Calculated properties

When Bi2S2Te (Fmmm) is calculated with GGA-PBEsol, the density of states within about 0.4 eV of the Fermi level is 0.430 states/eV per atom.
We ran GGA-PBEsol on CS2Se3Y6 (C2/m) and found that its density of states within about 0.4 eV of the Fermi level is 0.344 states/eV per atom.
When Mo2NbSi8W (I4/mmm) is calculated with optB88-vdW, the density of states within about 0.4 eV of the Fermi level is 0.237 states/eV per atom.
We ran GGA-PBEsol on NiPdPtSc (Pmmm) and found that its density of states within about 0.4 eV of the Fermi level is 0.853 states/eV per atom, its spin polarisation near the Fermi level is -17.65 % and its largest spin moment on one atom is 0.272 μB.
When SeZr3 (I-4) is calculated with LDA, the density of states within about 0.4 eV of the Fermi level is 0.839 states/eV per atom.
We ran r²SCAN on C3N4Zr7 (C2/m) and found that its density of states within about 0.4 eV of the Fermi level is 0.252 states/eV per atom.
We ran HSE on Ag2F5Zn (Cmcm) and found that its density of states within about 0.4 eV of the Fermi level is 0.327 states/eV per atom.
We ran GGA-PBEsol on IrNi5 (Amm2) and found that its density of states within about 0.4 eV of the Fermi level is 1.631 states/eV per atom, its spin polarisation near the Fermi level is -43.82 % and its largest spin moment on one atom is 0.750 μB.